{"compound": "fcc Ti", "system": "neutral H interstitial defect, 36-atom cell, from the pure elements", "method": "rev-vdW-DF2", "remark": "doubtful: it includes the strain energy of another functional's geometry", "defect formation enthalpy ΔHf [eV]": -0.7}
{"compound": "Ge2SSe", "system": "neutral vacant S site in a sheet, 32-atom cell, from the pure elements", "method": "r2SCAN", "remark": "doubtful: it includes the strain energy of another functional's geometry", "defect formation enthalpy ΔHf [eV]": 2.2}
{"compound": "hexagonal TaWTe4", "space_group": "No. 187", "system": "neutral vacant Te site (next to 3 W), 24-atom cell, from the pure elements", "method": "rev-vdW-DF2", "defect formation enthalpy ΔHf [eV]": 3.2}
{"compound": "Zn4SeS3", "space_group": "P-43m", "system": "neutral Se-on-S antisite, 32-atom cell, from the pure elements", "method": "LDA", "remark": "doubtful: it includes the strain energy of another functional's geometry", "defect formation enthalpy ΔHf [eV]": 0.4}
{"compound": "hexagonal Ge3C", "space_group": "No. 186", "system": "neutral C interstitial, 32-atom cell, Ge-rich", "method": "MACE-MPA-0 (machine-learned potential)", "defect formation enthalpy ΔHf [eV]": -0.1}
{"compound": "rhombohedral PtTe", "space_group": "No. 166", "system": "neutral vacant Te site, 28-atom cell, Pt-rich", "method": "PET-OMAD-S (machine-learned potential)", "remark": "doubtful: it includes the strain energy of another functional's geometry", "defect formation enthalpy ΔHf [eV]": 2.0}
{"compound": "SnGeSi4", "space_group": "Imm2", "system": "neutral Si vacancy (next to 2 Si and 2 Sn), 30-atom cell, from the pure elements", "method": "LDA", "remark": "doubtful: it includes the strain energy of another functional's geometry", "defect formation enthalpy ΔHf [eV]": 1.9}
{"compound": "trigonal In3PAs2", "space_group": "No. 156", "system": "neutral P-on-As antisite (site 1 of 2), 24-atom cell, from the pure elements", "method": "WC", "remark": "doubtful: it includes the strain energy of another functional's geometry", "defect formation enthalpy ΔHf [eV]": 0.1}
{"compound": "GaB2As3", "space_group": "P3m1", "system": "neutral Cu interstitial, 24-atom cell, from the pure elements", "method": "PET-OMat-S (machine-learned potential)", "defect formation enthalpy ΔHf [eV]": 2.4}
{"compound": "Sc4In3N7", "space_group": "C2/m", "system": "neutral In vacancy (site 2 of 2), 42-atom cell, from the pure elements", "method": "optB88-vdW", "remark": "doubtful: it includes the strain energy of another functional's geometry", "defect formation enthalpy ΔHf [eV]": 4.0}
{"compound": "trigonal Cd2Zn6S7Se", "space_group": "No. 156", "system": "neutral vacant Cd site (next to 3 S and 1 Se), 48-atom cell, from the pure elements", "method": "PBEsol", "defect formation enthalpy ΔHf [eV]": 3.1}
{"compound": "cubic Pt3Bi2S2", "space_group": "No. 199", "system": "neutral vacant S site, 28-atom cell, from the pure elements", "method": "r2SCAN", "remark": "doubtful: it includes the strain energy of another functional's geometry", "defect formation enthalpy ΔHf [eV]": 2.0}